Calculated properties

At the RPBE level, interstitial H at the coincidence interface of Al3Sc(111) with O-terminated α-quartz SiO2(0001) (one solute per 0.87 nm² of interface, lattice-matched at 3:4 surface cells with a 30° twist, mismatch strain of 1.7% and 1.7% taken up by SiO2) (remark: the same calculation in r2SCAN missed its lab check; an idealized interface, with no sites tried inside the SiO2; the partner has distorted; a lower structure may exist; on the faces it's nearly two separate defects; the conductor would break within itself first; the fracture surfaces are metastable; the bare oxygen-rich face may have a lower form) shows a Rice-Wang change in work of separation per solute atom, solute on the Al3Sc fracture surface (negative if embrittling) of -0.24 eV.
At the hybrid DFT (HSE06) level, the nitrogen vacancy with added oxygen near the interface between Si2N2O and (001) silicon (d_int = 0.2 Å (in Si, from interface #1)) (remark: one site in one model) shows a net spin moment, q = +1 of 0.00 μ_B, a length of the shortest bond formed by the O atom, with Si, charge state +1 of 1.716 Å and an intrinsic atomic orbital (IAO) partial charge of O in charge state +1 of -0.80 e.
At the r2SCAN+rVV10 level, the reaction Te-O + HF → Te-F + H-O of one molecule with one Te-O bond in amorphous phase of TeO2 (at one 1.84 Å bond picked for a low transition state and for a low product, with the attacked Te bonded to 3 O, and the leaving O to 1 Te, in the product) (remark: a learned potential made the glass; the molecule splits at another bond first; the attacked bond doesn't fully break) shows a d(Te–O) between the attacked and leaving atoms of 2.04 Å, a r(Te_attacked–F_molecule) of 2.10 Å, a F(molecule)–H(transferred) distance of 3.53 Å and a distance between the leaving-group oxygen and the transferring hydrogen of 0.97 Å.
At the RPBE at r2SCAN's lattice level, the N-N pair (N_{i}–N_{i}) in wurtzite AlN (P63mc) (charge +2, Cs symmetry, local vibrational mode: the 2nd highest of 4, shared by the defect's N and N) shows a harmonic wavenumber of 1327 1/cm.
At the DFT (r2SCAN) level, a Zn atom (neighbours O at 1.97, 1.98, 1.99, 2.20 and 2.33 Å; nearest metal Ga at 2.90 Å; 4.15 Å from the defect) at an O vacancy with one H 2.5 Å away (charge 0; as H on metal; the missing O was bonded to 2 Ga and 1 Zn; the metals nearest to the vacant site are Ga at 1.7 Å, Ga at 1.8 Å, Zn at 2.4 Å, Ga at 2.9 Å and Ga at 3.1 Å) in amorphous ternary oxide containing gallium and zinc in a mole ratio of 5 to 1 (remark: a learned potential made the glass; this form is never the stable one in HSE06) shows a s-orbital spin population in the atom's PAW sphere of 0.002 electrons, a p contribution to the atom's net spin in its projector augmented-wave (PAW) sphere of 0.002 electrons and a nd↑ − nd↓ in the atom's PAW sphere of 0.002 electrons.
At the r2SCAN+rVV10 level, Be-doped rock-salt MgO (1 Be replacing Mg in 16 formula units) ((001) film clamped to the lattice of TiN, space group Cm, pseudocubic axes a ≤ b) (remark: this method missed its lab check; r2SCAN+rVV10 missed a lab check of how strain shifts anatase's soft mode) shows an ω_soft (E ∥ a) of 353 1/cm, a wavenumber of the soft transverse optical phonon polarised along b of 353 1/cm, a soft-mode fraction of the ionic dielectric constant along a of 0.11, a relative weight of the soft mode in the phonon part of the permittivity (E ∥ b) of 0.11 and a soft-mode dielectric strength normalised to the sum over all polar phonons (E ∥ c) of 0.16.
According to r2SCAN+rVV10, the reaction AsH3(g) + Cl* → AsH2* + HCl(g) (exchange with a surface group; the molecule's H atom bonds to the surface group's Cl atom, and the rest of the molecule stays on the surface) at a surface Ga atom on otherwise unpassivated GaAs(110) surface (H bonded to a neighbouring As, A = 1.35 nm² per cell) has a d(H–Cl) at the TS (bond formed) of 1.42 Å, a TS bond length of the As–H bond that is cleaved of 2.10 Å, a TS bond length of the Ga–Cl bond that is cleaved of 2.76 Å and a lower bound on the imaginary mode frequency at the first-order saddle point of 71 1/cm.
At the ωB97M-V/SMD//B3LYP-D4 level, aqueous-phase scission of the silicon–oxygen bond in Si(OH)2F-OSi(OH)3 (a molecular model for SiO2) by H3PO4 (4 extra explicit H2O, [etchant] = 1 M, associative pathway) (remark: this method missed its lab check; the change with temperature is unreliable) shows a Δ‡G at 80 °C (greatest increase from the reactants or any preceding local minimum) of 75.8 kJ mol⁻¹, a decadic logarithm of the Eyring–Polanyi rate per bond in s⁻¹ at 80 °C with etchant at 1 mol dm⁻³ of 1.7, a Δ‡G at 160 °C (greatest increase from the reactants or any preceding local minimum) of 96.5 kJ mol⁻¹ and a decadic logarithm of the Eyring–Polanyi rate per bond in s⁻¹ at 160 °C with etchant at 1 mol dm⁻³ of 1.3.
According to r2SCAN on r2SCAN+rVV10 geometries, a C atom (bonded to H, 2 C and Co; C-C 1.40 to 1.44 Å, C-Co 2.15 Å; one of 4 alike) of intact adsorbed CoCp2 on clean Ir(111) (areal coverage of 0.98 per square nanometer) (remark: partly dissociated, with a bond stretched by over 18%; may be in another magnetic state) has a C Bader charge (ground state) of -0.21 e, an atoms-in-molecules (AIM) charge on C with the core vacancy present and its charge counted of -1.25 e, a core-hole-induced increase in the adsorbate's Bader electron count (overestimates CT) of 0.81 and a range (max − min) of C 1s shifts over like atoms in the initial-state approximation of 0.12 eV.
At the rev-vdW-DF2 level, cyclo[C(CHCH2)CHCHCHCH] adsorbed on Ni-terminated δ-Ni2Si(100) (axes b < a < c) precovered with 15.3 Si per nm² (supercell area of 1.05 nm²) shows a minimum adsorbate–surface C–Si distance of 1.94 Å and a d_max(C-C) within the adsorbate of 1.54 Å.
At the DFT-PBEsol level, the band of the Ge-S stretch of SH bonded to Ge (2 modes per cell) at the reacting site after the step S-H* + Hf(NMe2)4 → S-Hf(NMe2)3* + HNMe2 on (2×1)-reconstructed Ge(100) surface with each dimer capped by one SH and one H and all SH on the same side of the row (1.3 nm² surface cell) (remark: not checked against measurements; the product may have lower forms; rough, from few k-points) shows an in-plane IR intensity per cell (x + y) of 21 km/mol.
At the r2SCAN on r2SCAN+rVV10 geometries level, a surface O atom (bonded to 3 Zr, and to Zr of the adsorbate; 1.1 Å below the adsorbate-free surface's top heavy atom) beside the adsorbed product of the step O-H* + ZrBr4 → O-ZrBr3* + HBr on hydroxylated monoclinic ZrO2(-111) surface (4.5 bridging OH/nm²) (areal coverage of 0.75 per square nanometer) (remark: the product may have lower forms) shows an O Bader charge (ground state) of -1.33 e and an atoms-in-molecules (AIM) charge on O with the core vacancy present and its charge counted of -0.83 e.